* CaSn2Br6 in C2/m: rVV10 E_f -1.49 eV atom⁻¹